1. HfMoS3Te in P3m1, at 4 GPa: r2SCAN+D3(BJ) volumetric change -7.377 %
2. tetragonal Cs2TlVSe4 in I-42m, at 0.5 GPa: r2SCAN meta-GGA volumetric change -2.804 %
3. tetragonal SrMgSb in I4/mmm, at 4 GPa: r2SCAN meta-GGA volumetric change -7.952 %
4. F in R-3m, at 4.5 GPa: r2SCAN+D3(BJ) (remark: doubtful) volumetric change -22.45 %
5. trigonal Ga2AlAs3 in P3m1, at 2 GPa: r2SCAN meta-GGA volumetric change -2.506 %
6. trigonal ZrAs2O6F2 in P-3m1, at 6 GPa: HSE06+D3 (remark: doubtful: two programs disagree under rVV10) volumetric change -20.36 %
7. beta-molybdenum diboride, at 2.5 GPa: r2SCAN meta-GGA volumetric change -0.791 %
8. tetragonal Cr2Mn3Al in P4/mmm, at 10 GPa: r2SCAN meta-GGA volumetric change -3.616 %
9. InAl3As2Sb2 in R3m, at 3 GPa: HSE06 hybrid DFT volumetric change -4.423 %
10. tetragonal Ag2ZnPbTe4 in I-42m, at 3 GPa: r2SCAN meta-GGA volumetric change -6.003 %
11. tetragonal InGa2Sb3 in I-4m2, at 1 GPa: r2SCAN meta-GGA volumetric change -1.879 %
12. tetragonal InSn in P4/mmm, at 1 GPa: DFT (PBEsol) volumetric change -1.900 %
13. hexagonal CaNi3Al2 in P6/mmm, at 8 GPa: r2SCAN meta-GGA volumetric change -5.976 %
14. trigonal ordered Hf0.6Zr0.4S1.2Se0.8 in P3m1, at 1 GPa: r2SCAN+D3(BJ) volumetric change -2.917 %
15. Tl2HgSiSe4 in I-42m, at 0.5 GPa: HSE06 hybrid DFT volumetric change -1.896 %
16. GaAl2P3 in P3m1, at 0.5 GPa: r2SCAN meta-GGA volumetric change -0.547 %
17. ZrSnPt3Se10 in P3m1, at 3 GPa: r2SCAN+D3(BJ) volumetric change -6.636 %
18. Sn6Si3Ge in R3m, at 1.5 GPa: r2SCAN meta-GGA volumetric change -2.500 %
19. tetragonal WPd3 in I4/mmm, at 2.5 GPa: r2SCAN meta-GGA volumetric change -0.975 %
20. trigonal MgCdZnO3 in P3m1, at 10 GPa: r2SCAN meta-GGA volumetric change -6.825 %
21. h-boron nitride in P63/mmc, at 4 GPa: r2SCAN+rVV10 volumetric change -7.116 %
22. trigonal PbGe8Si3 in P3m1, at 1 GPa: r2SCAN meta-GGA volumetric change -1.396 %
23. LuScTi4Co6 in I4/mmm, at 7.5 GPa: r2SCAN meta-GGA volumetric change -4.825 %
24. tetragonal ordered Mg0.4Zn0.6O in I-4m2, at 1.5 GPa: r2SCAN meta-GGA volumetric change -1.035 %